{"formula": "Fe4CdB4Pb", "sg": "Cmmm", "case": "at 8 GPa", "xc": "PET-OMat-S (machine-learned potential)", "volume [A^3/atom]": 10.6}